Computed values

DFT-PBEsol run on tetragonal In3P2Sb [#119], at 4.5 GPa finished: unit-cell parameter a = 4.218 Å, c = 17.81 Å, D_calc = 5.538 g cm⁻³, mean nearest-neighbour distance = 2.550 Å, distance from phosphorus to the closest atom in its first coordination shell = 2.518 Å, distance from phosphorus to the furthest atom in its first coordination sphere = 2.519 Å
DFT (r2SCAN) run on tetragonal YPt2InP [#129] finished: formation energy = -0.86 eV atom⁻¹